Simulation summary

We ran vdW-DF2 on Mg2Zn3S2Se3 (Imm2) (-1% biaxial strain in the (010) plane) and found that its electron effective mass is 0.17 m_e.
When Sr2CaB2Se6 (C2/m) is calculated with r2SCAN, the electron effective mass is 0.89 m_e.
When HfTiSnS6 (P3m1) is calculated with LDA, the electron effective mass is 0.78 m_e.
When GeClI (Pnma) is calculated with LDA, the electron effective mass is 0.40 m_e.
When AsFBr2 (Cm) (in the AsFCl2 lattice) is calculated with HSE06+D3(BJ) (remark: doubtful: it relaxed to a cell whose proportions differ from the given one's by over 8%), the electron effective mass is 0.82 m_e.
We ran PBEsol on Li2CdSTe (P3m1) and found that its electron effective mass is 0.16 m_e.
When C18H10Cl2O2S2 (P-1) (-3.6% uniaxial strain along [100]) is calculated with LDA (remark: doubtful), the electron effective mass is 6.51 m_e.
We ran r2SCAN on ScAl6BN8 (P3m1) and found that its electron effective mass is 1.21 m_e.
When GeCO4 (I-4) is calculated with PBEsol, the electron effective mass is 0.62 m_e.
When C5H5Cl3Ti (P21/m) (at 1 gigapascals) is calculated with r²SCAN+D3(BJ), the electron effective mass is 4.27 m_e.
When Li2TlGaSe4 (I-42m) (strained +3% in shear between [001] and [110]) is calculated with r2SCAN, the electron effective mass is 0.16 m_e.
When Cs2MgSnS4 (I-42m) is calculated with HSE06, the electron effective mass is 0.39 m_e.
When potassium hexafluoroaluminate (I4/m) (in the Rb3AlF6 lattice) is calculated with HSE06, the electron effective mass is 0.57 m_e.
We ran PBEsol on PtTl2F6 (P-3m1) and found that its electron effective mass is 1.95 m_e.
We ran SCAN+rVV10 on Be2Mg3Se2Te3 (R3m) and found that its electron effective mass is 0.25 m_e.
When silica (P6322) (uniaxial strain ∥ [1-100]: -2%) is calculated with r2SCAN, the electron effective mass is 0.57 m_e. When SiO2 (amorphous) is measured, the electron mass is 0.5 m_e (film, tunnelling effective mass, thermally grown thin oxide, Fowler-Nordheim tunnelling).